non-crystalline Al2O3 with 7.2 surface OH groups per square nanometer, reaction C5HF6O2* + H2 → Hhfac + H* at a full inhibitor layer of hexafluoroacetylacetone (enol) (bound by Hhfac + OH* → C5HO2F6* + H2O; 2.7 per nm²), A = 1.11 nm², P = 10 Pa / transition-state theory on r2SCAN+rVV10 (remark: this method missed its lab check on layers' densities and losses; one patch of a glass that a learned potential made; the loss may only thin the layer; the slab has a lower form) / log10 of the site-normalized net reaction rate in s⁻¹ at 150 °C, with competing channels neglected: -20.1 / log10 of the site-normalized net reaction rate in s⁻¹ at 250 °C, with competing channels neglected: -15.0 / log10 of the site-normalized net reaction rate in s⁻¹ at 350 °C, with competing channels neglected: -11.9 / log10 of the site-normalized net reaction rate in s⁻¹ at 450 °C, with competing channels neglected: -9.9
amorphous WO3 with 4.1 OH per nm² (a model of tungsten's native oxide), reaction O-H* + HfCl4 → O-HfCl3* + HCl at a full inhibitor layer of (dimethylamino)trimethylsilane (bound by SiMe3(NMe2) + H* → SiC3H9* + C2H7N; 2.7 per nm²), 1.46 nm² cell, gas at 10 Pa / transition-state theory on optB88-vdW//r2SCAN+rVV10 (remark: not checked against measurements; from a constrained structure, not a true saddle; one patch of a glass that a learned potential made; the true top may be higher; with estimated vibrations) / log10 of the site-normalized net reaction rate in s⁻¹ at 150 °C, with competing channels neglected: -16.0 / log10 of the site-normalized net reaction rate in s⁻¹ at 250 °C, with competing channels neglected: -13.1 / log10 of the site-normalized net reaction rate in s⁻¹ at 350 °C, with competing channels neglected: -11.1
methylated amorphous SiO2 with 2.8 × 10¹⁴ Si-CH3/cm² and 1.4 × 10¹⁴ OH/cm² (SiOCH model), reaction O-H* + Ru(tmm)(CO)3 → O-Ru(CO)3(tmm·H)* (Ru(tmm)(CO)3 = tricarbonyl(trimethylenemethane)ruthenium) at a full inhibitor layer of butylphosphonic acid (bound by BuPO3H2 + OH* → PC4H10O3* + H2O; 0.7 per nm²), A = 1.45 nm², P = 10 Pa / transition-state theory on ωB97M-V//r2SCAN+rVV10 (remark: not checked against measurements; one patch of a glass that a learned potential made; the product can fall back, so it assumes a further step that takes 1 s; the slab may have a lower form; with estimated vibrations) / log10 of the site-normalized net reaction rate in s⁻¹ at 150 °C, with competing channels neglected: -14.2 / log10 of the site-normalized net reaction rate in s⁻¹ at 250 °C, with competing channels neglected: -12.8 / log10 of the site-normalized net reaction rate in s⁻¹ at 350 °C, with competing channels neglected: -12.9
clean Cu(111) surface, reaction RuCp2 → C10H9Ru* + H* (by C-H scission; RuCp2 = bis(cyclopentadienyl)ruthenium) at a full inhibitor layer of 3-hexyne (bound by hexyne → C6H9* + ½ H2; 2.7 per nm²), less one molecule per cell,, A = 1.48 nm², P = 10 Pa / transition-state theory on optB88-vdW//r2SCAN+rVV10 (remark: not checked against measurements; an unconfirmed saddle; assumes that the H is carried off; the inhibitors move aside, over an unknown barrier; with estimated vibrations) / log10 of the site-normalized net reaction rate in s⁻¹ at 150 °C, with competing channels neglected: -5.3 / log10 of the site-normalized net reaction rate in s⁻¹ at 250 °C, with competing channels neglected: -4.2 / log10 of the site-normalized net reaction rate in s⁻¹ at 350 °C, with competing channels neglected: -3.5
bare Ru(0001), reaction TiCl4 → TiCl3* + Cl* at a full inhibitor layer of acetic acid (bound by AcOH → C2H3O2* + ½ H2; 7.6 per nm²), less one molecule per cell,, 1.57 nm² cell, gas at 10 Pa / transition-state theory on optB88-vdW//r2SCAN+rVV10 (remark: not checked against measurements; from a constrained structure, not a true saddle; includes a rearrangement of the surface; the product can fall back, so it assumes a further step that takes 1 s; the top may be a constrained point on the way into the layer; with estimated vibrations) / log10 of the site-normalized net reaction rate in s⁻¹ at 150 °C, with competing channels neglected: -5.3 / log10 of the site-normalized net reaction rate in s⁻¹ at 250 °C, with competing channels neglected: -6.7 / log10 of the site-normalized net reaction rate in s⁻¹ at 350 °C, with competing channels neglected: -7.7
clean NiAl(110), reaction [C6H6N]* + HfCl4 → Cl* + [C6H6N]HfCl3 at a full inhibitor layer of aniline (bound by aniline → C6H6N* + ½ H2; 4.3 per nm²), less one molecule per cell,, A = 0.92 nm², P = 10 Pa / transition-state theory on rev-vdW-DF2//r2SCAN+rVV10 (remark: not checked against measurements; from a constrained structure, not a true saddle; with estimated vibrations) / log10 of the site-normalized net reaction rate in s⁻¹ at 150 °C, with competing channels neglected: 0.0 / log10 of the site-normalized net reaction rate in s⁻¹ at 250 °C, with competing channels neglected: 0.1 / log10 of the site-normalized net reaction rate in s⁻¹ at 350 °C, with competing channels neglected: 0.2
(3 NH2 + 1 NH3) per 4 top Al atoms on AlN(0001), reaction N-H* + MoO2Cl2 → N-MoOCl2(OH)*, A = 1.00 nm², P = 10 Pa / transition-state theory on HSE06-D3(BJ)//r2SCAN+rVV10 (remark: r2SCAN+rVV10 missed its lab check on sticking probabilities; a higher saddle may lie on the way; includes a surface proton's move; other bonds change too; the polar slab has an unscreened field; the product can fall back, so it assumes a further step that takes 1 s; with estimated vibrations) / log10 of the site-normalized net reaction rate in s⁻¹ at 150 °C, with competing channels neglected: 0.2 / log10 of the site-normalized net reaction rate in s⁻¹ at 250 °C, with competing channels neglected: -2.7 / log10 of the site-normalized net reaction rate in s⁻¹ at 350 °C, with competing channels neglected: -4.7 / log10 of the site-normalized net reaction rate in s⁻¹ at 450 °C, with competing channels neglected: -6.1
clean TiN(100), reaction RuO4 → RuO3* + O* at a full inhibitor layer of thiophene (bound by thiophene → C4H3S* + ½ H2; 3.9 per nm²), less one molecule per cell,, A = 1.78 nm², P = 10 Pa / transition-state theory on optB88-vdW//r2SCAN+rVV10 (remark: not checked against measurements; an unconfirmed saddle; its electronic state is in doubt; other bonds change too; with estimated vibrations) / log10 of the site-normalized net reaction rate in s⁻¹ at 150 °C, with competing channels neglected: 4.3 / log10 of the site-normalized net reaction rate in s⁻¹ at 250 °C, with competing channels neglected: 4.3 / log10 of the site-normalized net reaction rate in s⁻¹ at 350 °C, with competing channels neglected: 4.2
non-crystalline HfO2 with 6.7 surface OH groups per square nanometer, reaction O-[C6H11]* + MoO2Cl2 → O-MoOCl2(O[C6H11])* at a full inhibitor layer of 3-hexyne (bound by hexyne + H* → C6H11*; 2.5 per nm²), A = 1.19 nm², P = 10 Pa / transition-state theory on rev-vdW-DF2//r2SCAN+rVV10 (remark: not checked against measurements; from a constrained structure, not a true saddle; one patch of a glass that a learned potential made; with estimated vibrations) / log10 of the site-normalized net reaction rate in s⁻¹ at 250 °C, with competing channels neglected: -10.9 / log10 of the site-normalized net reaction rate in s⁻¹ at 400 °C, with competing channels neglected: -8.7 / log10 of the site-normalized net reaction rate in s⁻¹ at 550 °C, with competing channels neglected: -7.8
hydroxylated monoclinic ZrO2(-111), with 4.5 bridging OH per nm², reaction Ru(tmm)(CO)3 → Ru(tmm)(CO)2* + CO (Ru(tmm)(CO)3 = tricarbonyl(trimethylenemethane)ruthenium) at a full inhibitor layer of (dimethylamino)trimethylsilane (bound by SiMe3(NMe2) + H* → SiC3H9* + C2H7N; 3.0 per nm²), less one molecule per cell,, 1.33 nm² cell, gas at 10 Pa / transition-state theory on r2SCAN+rVV10 (remark: not checked against measurements; an unconfirmed saddle; with estimated vibrations) / log10 of the site-normalized net reaction rate in s⁻¹ at 150 °C, with competing channels neglected: -14.3 / log10 of the site-normalized net reaction rate in s⁻¹ at 250 °C, with competing channels neglected: -11.8 / log10 of the site-normalized net reaction rate in s⁻¹ at 350 °C, with competing channels neglected: -10.0
clean W(110) surface, reaction HfCp(NMe2)3 → Hf(NMe2)3* + C5H5* (HfCp(NMe2)3 = (cyclopentadienyl)tris(dimethylamido)hafnium), A = 1.13 nm², P = 10 Pa / transition-state theory on rev-vdW-DF2//r2SCAN+rVV10 (remark: this method missed its lab check on sticking probabilities; a higher saddle may lie on the way; crowded by its periodic images; the adsorbed molecule has a nearly broken bond; the product can fall back, so it assumes a further step that takes 1 s; the saddle may be that of another motion; with estimated vibrations) / log10 of the site-normalized net reaction rate in s⁻¹ at 150 °C, with competing channels neglected: -6.1 / log10 of the site-normalized net reaction rate in s⁻¹ at 250 °C, with competing channels neglected: -5.3 / log10 of the site-normalized net reaction rate in s⁻¹ at 350 °C, with competing channels neglected: -4.8 / log10 of the site-normalized net reaction rate in s⁻¹ at 450 °C, with competing channels neglected: -4.5
amorphous Si3N4 with 4.3 NH2 and 4.3 NH per nm², reaction N-H* + TiCl4 → N-TiCl3* + HCl at a full inhibitor layer of acetylacetone (enol) (bound by Hacac + NH2* → C5H7O2* + NH3; 3.4 per nm²), less one molecule per cell,, 1.16 nm² cell, gas at 10 Pa / transition-state theory on ωB97M-V//r2SCAN+rVV10 (remark: not checked against measurements; its edge-sharing tetrahedra may be unusually reactive; one patch of a glass that a learned potential made; the slab has a lower form; with estimated vibrations) / log10 of the site-normalized net reaction rate in s⁻¹ at 150 °C, with competing channels neglected: -10.3 / log10 of the site-normalized net reaction rate in s⁻¹ at 250 °C, with competing channels neglected: -8.6 / log10 of the site-normalized net reaction rate in s⁻¹ at 350 °C, with competing channels neglected: -7.4
clean Co(0001) surface, reaction Ru(EtCp)2 → Ru(EtCp)* + EtCp* (Ru(EtCp)2 = bis(ethylcyclopentadienyl)ruthenium) at a full inhibitor layer of aniline (bound by aniline → C6H6N* + ½ H2; 2.0 per nm²), A = 1.47 nm², P = 10 Pa / transition-state theory on rev-vdW-DF2//r2SCAN+rVV10 (remark: not checked against measurements; from a constrained structure, not a true saddle; the inhibitors move aside, over an unknown barrier; the product can fall back, so it assumes a further step that takes 1 s; with estimated vibrations) / log10 of the site-normalized net reaction rate in s⁻¹ at 150 °C, with competing channels neglected: -14.9 / log10 of the site-normalized net reaction rate in s⁻¹ at 250 °C, with competing channels neglected: -14.4 / log10 of the site-normalized net reaction rate in s⁻¹ at 350 °C, with competing channels neglected: -14.2
Si(110):H with one Si–H bond per top-layer atom, reaction Si-H* + SiMe3(NMe2) → Si-SiMe3* + HNMe2 (SiMe3(NMe2) = (dimethylamino)trimethylsilane), A = 1.25 nm², P = 10 Pa / transition-state theory on HSE06-D3(BJ)//r2SCAN+rVV10 (remark: r2SCAN+rVV10 missed its lab check on sticking probabilities; a higher saddle may lie on the way; the saddle covers only part of the step) / log10 of the site-normalized net reaction rate in s⁻¹ at 150 °C, with competing channels neglected: -17.8 / log10 of the site-normalized net reaction rate in s⁻¹ at 250 °C, with competing channels neglected: -14.9 / log10 of the site-normalized net reaction rate in s⁻¹ at 350 °C, with competing channels neglected: -12.9 / log10 of the site-normalized net reaction rate in s⁻¹ at 450 °C, with competing channels neglected: -11.4
bare C54 TiSi2(001) surface, reaction [C4H9S]* + MoCl5 → Cl* + [C4H9S]MoCl4 at a full inhibitor layer of butanethiol (bound by BuSH → C4H9S* + H*; 5.1 per nm²), less one molecule per cell,, A = 1.57 nm², P = 10 Pa / transition-state theory on r2SCAN+rVV10 (remark: not checked against measurements; no saddle was found; the products lie above the transition state; the slab has a lower form; with estimated vibrations) / log10 of the site-normalized net reaction rate in s⁻¹ at 250 °C, with competing channels neglected: -2.6 / log10 of the site-normalized net reaction rate in s⁻¹ at 400 °C, with competing channels neglected: 2.3 / log10 of the site-normalized net reaction rate in s⁻¹ at 550 °C, with competing channels neglected: 4.0
Cu2O(100) with 5.6 bridging OH/nm² (model of native copper oxide), reaction [C4H9O3P]H* + HfCl4 → [C4H9O3P]HfCl3* + HCl at a full inhibitor layer of butylphosphonic acid (bound by BuPO3H2 + OH* → PC4H10O3* + H2O; 5.6 per nm²), A = 1.43 nm², P = 10 Pa / transition-state theory on optB88-vdW//r2SCAN+rVV10 (remark: not checked against measurements; from a constrained structure, not a true saddle; the final products' energy is unknown; with estimated vibrations) / log10 of the site-normalized net reaction rate in s⁻¹ at 150 °C, with competing channels neglected: -48.1 / log10 of the site-normalized net reaction rate in s⁻¹ at 250 °C, with competing channels neglected: -39.0 / log10 of the site-normalized net reaction rate in s⁻¹ at 350 °C, with competing channels neglected: -32.7